First-principles data

formula; space group; functional; remark; net spin moment [μB/atom]
monoclinic ordered MgZr₀.₅Ti₀.₅N₂; P2/m; r²SCAN+rVV10; -; 0.00
tetragonal ZrTaN; P4/nmm; r2SCAN meta-GGA; -; 0.00
MgZr4; I4/m; r2SCAN meta-GGA; the magnetic order is undecided; 0.07
orthorhombic CsBa₂La₄Al₃Ti₂Ta₂O₂₂; Cmcm; r2SCAN meta-GGA; -; 0.00